First-principles data

Within DD-PBE0 on HSE06 geometries, a complex of a Nb dopant on a Hf site and a Ca dopant on a Hf site (Nb<sub>Hf</sub>–Ca<sub>Hf</sub>) in monoclinic hafnia [P2<sub>1</sub>/c, #14] (charge 0, spin 1/2, about C1 symmetry, nucleus: Nb with 7 O at 1.86 to 2.32 Å, part of the defect, 3.73 Å from the atom with the most spin) (remark: this charge is never the stable one) is found to have a Voronoi atomic spin population ρ of -0.001 electrons.
A complex of a Ti dopant on a Si site and a Sc dopant on a Si site (Ti<sub>Si</sub>–Sc<sub>Si</sub>) in 4H-silicon carbide (4H polytype, charge 0, spin 1/2, on the quasi-cubic site of Si and the quasi-cubic site of Si, about C1 symmetry, nucleus: Sc with 4 C at 2.08 to 2.17 Å, part of the defect, 2.17 Å from the atom with the most spin) was studied in r2SCAN on HSE06 geometries, where its Voronoi atomic spin population ρ equals 0.100 electrons.